Computed values

r2SCAN predicts that Ag4I2O4Se [#33] has an E_form of -0.5 eV atom⁻¹.